First-principles data

We ran PBEsol+DMFT on TiPtSTe₃ [P3m1, #156] and found that its largest lasting moment of a d shell in the paramagnet is 0.322 μB and its largest instantaneous moment of a d shell is 1.509 μB.